Simulation summary

1. ferroelectric orthorhombic HfO2, substitutional B impurity at the O site, 4a position with (x, y, z) = (0.13, 0.43, 0.36): r2SCAN with HSE06 band edges (remark: further charges may be stable) transition level above valence band (0/-1) 4.18 eV, transition level below conduction band (0/-1) 1.90 eV, transition level above valence band (-1/-3) 4.45 eV, transition level below conduction band (-1/-3) 1.63 eV
2. GaAs, interstitial H next to a vacant As site: HSE (remark: v_As–H_i can rearrange into a lower defect; v_As can rearrange into a lower defect) binding energy (positive if they attract) (v_As(+1) + H_i(+1) → v_As–H_i(+2)) 1.46 eV, binding energy (positive if they attract) (v_As(-1) + H_i(+1) → v_As–H_i(0)) 1.88 eV
3. CaV0.75Al1.25O4 (Pnma), random alloy: r2SCAN+U mean sizes of spin moments in atomic spheres (V) 1.50 μB
4. X1-Y2SiO5(010), outermost layer O, subsurface Y2O2, from the bulk band edges: r²SCAN ionization potential 6.8 eV
5. Ca3MnCl8 (R-3m): r2SCAN+U+rVV10 energy above hull 34 meV/atom, density 2.42 g/cm³
6. α-quartz SiO2 (P3221), F on O's site next to Sn on Si's site: PBE0 (remark: the host may rearrange around F_O(0)) binding energy (positive if they attract) (F_O(0) + Sn_Si(0) → F_O–Sn_Si(0)) 2.27 eV
7. Cu3SbSe3 (Pnma), substitutional F impurity at the Se site, position 8d, fractional coordinates 0.16, 0.06, 0.84, growth limit with the lowest E_form for this defect: r2SCAN with HSE06 band edges formation energy with Fermi level in mid gap 1.43 eV
8. Ca5Ga3(110) (I4/mcm), outermost layer a half-occupied layer of Ga, subsurface 2 Ca: r²SCAN work function 2.9 eV